Computed values

| compound | symmetry | case | functional | remark | work function φ [eV] | observed |
|---|---|---|---|---|---|---|
| NiFe₃Si₂ | Amm2 | (0 1 0) surface, 3.9 Å slab | DFT (PBEsol) | - | 4.7 | - |
| LaAu | Cmcm | (010) surface, 11.4 Å film | vdW-DF | - | 2.1 | - |
| Co₂NiGe₂ | P3m1 | (112̄0) surface, 5.7 Å slab | PW91 | - | 4.6 | - |
| Mo₆W | C2/m | (1 0 0) surface, 9.0 Å slab | revPBE | - | 3.8 | - |
| Ti₂CN | R3̄m | (112̄0) surface, 9.1 Å slab | DFT (PBE) | - | 3.6 | - |
| PtPdTe₂ | C2/m | (0 0 1) surface, 13.6 Å slab | DFT (PBEsol) | - | 4.7 | - |
| NbTa₅ | P2/m | (1 0 0) surface, 8.5 Å slab | DFT (PBEsol) | - | 3.9 | - |
| TiSi | Cmmm | (100) surface, 9.1 Å film | DFT (PBE) | - | 3.9 | - |
| B20 RhGe | P213 | (001) surface, 4.9 Å film | r2SCAN meta-GGA | - | 4.6 | - |
| CsCl-type RuSi | Pm-3m | (110) surface, 12.5 Å film | DFT (PBE) | - | 4.9 | - |
| K2MoCl6 | Fm-3m | (111) surface, 5.6 Å film | revPBE | - | 5.0 | - |
| TiTaC | - | (11-20) film, about 9 Å thick, with V for the outermost Ta | r2SCAN meta-GGA | - | 3.4 | - |
| Fe2Co | Fmmm | (010) surface, 4.0 Å film | DFT (PBEsol) | - | 4.9 | - |
| MnP | Pnma | (100) surface, 5.1 Å film | DFT-LDA | - | 4.9 | - |
| Zn₃Li | P6₃/mmc | (0001) surface, 8.6 Å slab | PBEsol+D3(BJ) | - | 4.2 | - |
| 3R-NbS₂ | - | two-dimensional (2D) nanosheet, number of layers: 4 | PBE+D3(BJ) | - | 6.1 | - |
| Al₃Li | - | slab model of the (100) surface, approx. thickness 10 Å, Mg instead of the outermost Al | DFT-LDA | - | 3.4 | - |
| W₃Ti | Cmmm | (0 1 0) surface, 4.5 Å slab | DFT (PBEsol) | - | 4.7 | - |
| Cu2Al3 | I4/mmm | (101) surface, 5.4 Å film | r2SCAN meta-GGA | - | 4.3 | - |
| TaSe2 | - | Cl substituting for Se in a sheet, 12.5% Cl | DFT (PBE) | doubtful | 5.2 | - |
| ReSTe | R3m | two-dimensional (2D) nanosheet, thickness 1 layer | PBE+D3(BJ) | doubtful | 4.6 | - |
| Sn₂Mg₂As₃ | R3m | (112̄0) surface, 10.1 Å slab | DFT-LDA | - | 4.5 | - |
| TiPBr | Pmmn | sheet, 2 layers | PBE+D3(BJ) | - | 5.5 | - |
| Si₃C | - | slab model of the (112̄0) surface, ~8 Å thick | DFT-LDA | - | 4.8 | - |
| InSc₅N₆ | C2/m | (1 0 0) surface, 4.8 Å slab | DFT (PBEsol) | - | 3.5 | - |
| WC-type MoC | - | (112̄0) surface, 10.2 Å slab | rSCAN | - | 4.3 | MoC (phase not stated): work function = 3.8 eV |
| Heusler Co₂FeGe | Fm3̄m | (1 1 0) surface, 8.0 Å slab | DFT (PBEsol) | - | 4.8 | - |
| SnHfS₂Se₂ | Pm | two-dimensional (2D) nanosheet, number of layers: 2 | DFT (PBE) | doubtful | 6.0 | - |
| AlWN₂ | P3m1 | (112̄0) surface, 7.4 Å slab | DFT (PBEsol) | - | 3.7 | - |
| IrMn₃ | P6₃/mmc | (0001) surface, 4.0 Å slab | DFT (PBE) | doubtful | 4.9 | - |
| NiPtGeSi | P2₁ | (1 0 0) surface, 9.7 Å slab | r2SCAN meta-GGA | - | 4.8 | - |
| In₃Y | - | slab model of the (111) surface, approx. thickness 10 Å, Al instead of the outermost In | WC | - | 3.6 | - |